Simulation summary

formula & space group & case & method & elastic-constant Debye temperature T$_D$ [K] \\
\hline
rhombohedral Al$_3$Ga$_4$As$_7$ & R3 & - & GFN1-xTB (tight binding) & 293.6 \\
Al8P7As & Fmm2 & - & GFN1-xTB (tight binding) & 461.7 \\
ZrV2S & Cmcm & - & HSE & 577.4 \\
monoclinic PbZr$_4$SiN$_2$ & P2/m & fixed Ti$_4$PbSiN$_2$ cell & GGA-PBEsol & 380.6 \\
half-Heusler NiErSb & - & - & GGA-PBEsol & 286.8 \\
rhombohedral InRbS$_2$ & R$\bar{3}$m & - & r²SCAN & 267.3 \\
rhombohedral ZnCuPtSr & R3m & - & GGA-PBEsol & 224.3 \\
monoclinic SnMgAg$_2$STe$_3$ & Cc & fixed Ag$_2$CdSnSTe$_3$ cell & r²SCAN & 171.7 \\